## Zr4Si4SeS3 in I4mm, tetragonal
PBE0-1/3 results
remark: doubtful: it includes the strain energy of another functional's geometry
mixing enthalpy with respect to P4/nmm ZrSiS and P4/nmm ZrSiSe: 10.59 meV/atom